First-principles data

## c(4×4)β reconstruction of clean GaAs(001), reaction NH3(g) → NH2* + H* (dissociative adsorption) at the two atoms of one dimer (bare As and bare As), the dimer is the middle one of its block, 1.28 nm² cell
r²SCAN+rVV10 results
R(N-As) in the transition-state geometry, new bond: 2.00 angstrom
R(H-As) in the transition-state geometry, new bond: 1.62 angstrom
d(N–H) at the TS (bond cleaved): 1.70 angstrom
lower bound on the TS imaginary frequency: 942 cm⁻¹